DFT results

- zinc blende GaP, vacancy on the Ga sublattice, charge -3, no free-carrier scattering, 1e20 defects/cm³: PBEsol (partly with r2SCAN force constants) + T-matrix and Boltzmann transport (remark: the same calculation in r2SCAN missed its lab check on dopants that give free carriers; the defect's scattering is probably a little low; the change in the bonds probably reaches beyond the atoms calculated; from a small supercell, whose images affect the defect strongly; a lower structure may have been missed; this charge state may not be the stable one) decrease in the lattice contribution to the thermal conductivity at room temperature 72 %, additional thermal resistivity at room temperature 26 m K/kW
- Cu(111)/Ru(0001) interface (fcc/hcp), the lowest in energy of 3 small samples, listed from the bottom up, matched at 13:12 surface cells, strained by up to 1.4%, each crystal's close-packed rows turned from the last one's by 16°, with about 50% of the atoms exchanged at random between the two interfacial planes: r2SCAN meta-GGA (remark: this method missed its lab check; the mixing is imposed, and needn't be stable) Ru-on-Cu work of adhesion (unmixing energy included) 2.51 J/m2
- 4H-SiC (P6$_{3}$mc), oxygen–nitrogen defect pair (O$_{i}$–N$_{i}$), in its lowest form at each charge: DD-r2SCAN (remark: not checked against measurements) trace of the relaxation volume tensor for q = +1, E$_{F}$ at the VBM 17.5 Å³, relaxation volume at charge +1, Fermi level at the bottom of the conduction band 18.0 Å³, formation energy shift per percent of tensile biaxial (001) strain, q = +1, at E$_{F}$ = E$_{V}$ -276 meV/%, strain derivative of the defect formation energy for uniaxial stress along [100] (tensile strain positive), charge state +1, E$_{F}$ at the VBM, minimum over defect orientations -155 meV/%, maximum strain derivative of the defect formation energy over orientations, uniaxial tension along [100], charge state +1, Fermi level at the VBM -21 meV/%
- amorphous InGaZnO_x (In/Ga/Zn molar ratio 2/1/2), O atom (neighbours Zn at 1.92 Å (which has 4 O), Zn at 2.01 Å (5 O), In at 2.06 Å (4 O), Zn at 2.07 Å (5 O)), defect-free, quenched sample 1, 1 eV broadening, energy scale calibrated to ZnO's measured peak: LAK with a full core hole on r2SCAN geometries (remark: not checked against measurements; a learned potential made the glass) O K-edge XANES peak height (absolute cross section, peak 1 of 4) 1.18 Mb, O K-edge XAS intensity at the top of peak 2 of 4 (as a cross section) 1.08 Mb, photoabsorption cross-section σ at the 3rd of 4 O K-edge peaks 0.37 Mb, σ$_{abs}$ at the 4th of 4 O K-edge maxima 0.38 Mb
- amorphous InGaZnO4 of low density (4.75 g/cm³), Ga atom (neighbours O at 1.83, 1.86 and 1.89 Å; H at 1.54 Å; nearest metal Ga at 3.06 Å; 1.54 Å from the defect) at interstitial H (charge -1; as H on metal; nearest metals Ga at 1.5 Å and In at 3.3 Å): LAK ΔSCF on r2SCAN geometries (remark: not checked against measurements; a learned potential made the glass; usually not the lowest form at this charge; without the cell's charged background, about 0.2 eV higher per unit of positive charge) Ga 2p core-level binding energy shift relative to the Ga average in the defect-free film -0.19 eV
- Ge (Fd$\bar{3}$m), Ge primary knock-on atom (PKA), bonded to 4 Ge, 144-atom cell at 0 K, kicked along [-1 -0.48 0.9], 16° from pointing at a bonded neighbour, on a line that passes 0.7 Å from the Ge atom 2.4 Å ahead, one trajectory after a recoil of 13.1 eV: RPBE on r2SCAN geometries (remark: not checked against measurements) stored defect energy after relaxation 4.64 eV
- NH$_{2}$/NH-terminated amorphous Si$_{3}$N$_{4}$ (4.3 NH$_{2}$/nm², 4.3 NH/nm²), reaction [C5H7O2]* + RuO4 → [C5H7O2]O2RuO2* at a full inhibitor layer of acetylacetone (enol) (bound by Hacac + NH2* → C5H7O2* + NH3; 3.4 per nm²), 1.16 nm² cell: HSE06-D3(BJ)//r2SCAN+rVV10 (remark: not checked against measurements; its edge-sharing tetrahedra may be unusually reactive; one patch of a glass that a learned potential made; the slab has a lower form) ΔE$_{TS}$ (vs. separated reactants) -0.25 eV, E$_{a}$ from the adsorbed state 0.15 eV, ΔE$_{rxn}$ (separated reactants → adsorbed products) -2.50 eV
- gaseous Fe(CO)3(CNMe)⁻, doublet, anion of: tricarbonyl(methyl isocyanide)iron: ωB97X-D3(BJ) Hirshfeld charge of the iron atom -0.14 e, lowest Hirshfeld charge on any carbonyl ligand -0.22 e, max. signed Hirshfeld charge on one CO ligand -0.19 e, Hirshfeld charge on the methyl isocyanide ligand -0.23 e, spin population (Hirshfeld) of the iron atom 0.93, minimum Hirshfeld spin population on a single CO ligand -0.01
- dangling bond on an O atom bonded to one Si, near the interface between SiO$_{2}$ and Si(001), model 4, 7.4 Å into the amorphous SiO2 from interface 1: HSE06 hybrid DFT (remark: one site in one model) total spin magnetization in charge state 0 1 Bohr magnetons, O–Si bond length, the shortest bond of the O atom, in charge state 0 1.652 Å, IAO atomic charge of O for the defect in charge state 0 -0.48 e, Hirshfeld spin on the main spin-bearing atom, O, q = 0 0.89 Bohr magnetons
- a-Al$_{2}$O$_{3}$ (7.2 OH/nm²), reaction O-H* + MoCl5 → O-MoCl4* + HCl at a full inhibitor layer of bis(dimethylamino)dimethylsilane (bound by SiMe2(NMe2)2 + H* → SiC4H12N* + C2H7N; 1.8 per nm²), 1.11 nm² cell: optB88-vdW//r2SCAN+rVV10 (remark: not checked against measurements; one patch of a glass that a learned potential made; the slab has a lower form; the top may be a constrained point on the way into the layer) ΔE$_{TS}$ (vs. separated reactants) -0.54 eV, inhibitor-induced shift in transition-state energy (inhibited minus uninhibited surface, each at its best site) 0.69 eV
- monoclinic HfO$_{2}$, iron substitutional on hafnium, charge -1, 5 unpaired electrons: DFT (PBEsol) on-site force constant of Fe along the softest direction 9.3 eV/Å², Fe self-force constant in the principal direction of intermediate stiffness 11.8 eV/Å², on-site force constant of Fe along the stiffest direction 12.1 eV/Å²
- gaseous TaF2, name: tantalum difluoride: binary-encounter-Bethe (BEB) theory on Hartree-Fock orbitals with an ωB97M-V threshold (remark: not checked against measurements; Hartree-Fock's electronic state may differ from DFT's; a ground state's spin is unsure) peak total electron-impact ionisation cross-section 6.54 Å², E(σ$_{max}$) for electron-impact ionization 88 eV
- Mo(110) (clean surface), surface Mo atom (bonded to 10 Mo, and to Mo of the adsorbate; level with the adsorbate-free surface's top heavy atom; one of 2 alike) beside reacted MoCl5 (split into ClMo (on Mo) and 4 × Cl (on Mo)), coverage 0.89 per nm²: r2SCAN ΔSCF on r2SCAN+rVV10 geometries (remark: its lab check passed, but had no case like this; other products may be lower) Mo 3d5/2 core-level binding energy relative to E$_{F}$ (calibrated against one experimental peak) 227.50 eV, XPS chemical shift of Mo 3d5/2 from the substrate component -0.39 eV, initial-state term of ΔE$_{B}$(Mo 3d5/2) relative to the substrate line -0.43 eV, Mo 3d5/2 final-state shift vs. the substrate line 0.04 eV
- amorphous SiO$_{2}$ carrying 2.1 O-bound trimethylsilyl groups and 2.1 OH on each square nanometer, etch step (*O)3Si(OH) + HF(g) → (*O)2SiF(OH) + *OH (HF breaking the Si-O back bond), at the Si that starts bonded to O at 1.60, O at 1.61, O at 1.62 and O at 1.65 Å, whose 1.60 Å bond breaks, 1.45 nm² cell: rev-vdW-DF2//r2SCAN+rVV10 (remark: r2SCAN+rVV10 missed its lab check on barriers; one patch of a glass that a learned potential made; one site of one small amorphous model) energy barrier from the adsorbed reactants to the transition state 1.37 eV, transition state energy E$_{TS}$ referenced to the free reactants 0.93 eV, reverse barrier height 0.39 eV
- CH$_{3}$OH adspecies on the Al termination of Al$_{3}$Ta(110): rev-vdW-DF2 ΔZPE of adsorption 0.05 eV, net charge of the adsorbed species by Bader analysis -0.13 e, adsorption-induced work function shift Δφ for a surface area of 1.4 nm² per adsorbate -0.53 eV, largest harmonic frequency of the adsorbed species 3377 1/cm
- self-localized holes in the peroxide configuration (q = +2) in an amorphous In-Zn-O network with 1 In to every 1 Zn, on atoms within a few Å of an O site at the top of the valence band, originally bonded to Zn at 1.95 Å, Zn at 1.97 Å, Zn at 2.00 Å, In at 2.23 Å: DD-PBE0 (remark: a learned potential made the glass; not checked against measurements, and a related check on crystals missed; one site in one model) (2+/0) thermodynamic transition level below the conduction band edge 1.72 eV, (2+/0) thermodynamic transition level above the valence band edge 0.87 eV